Computed values

Calculations on the (Si_Ge + Y_Ge) complex in α-quartz GeO2 (charge 0, spin 1/2, about C1 symmetry, nucleus: Ge with 4 O at 1.70 to 1.77 Å, 4.04 Å from the atom with the most spin) with PBEsol on HSE06 geometries (remark: a lower, rearranged state exists) yield a ⁷³Ge NQCC (eQV_zz/h) of 27.9 MHz and a local spin population from Voronoi analysis of 0.000 electrons.